Computed values

| crystal | symmetry | functional | remark | ΔH_f [eV atom⁻¹] |
|---|---|---|---|---|
| PdGe2 | I4/mcm, tetragonal | DFT (r2SCAN) | doubtful: it includes the strain energy of another functional's geometry | -0.06 |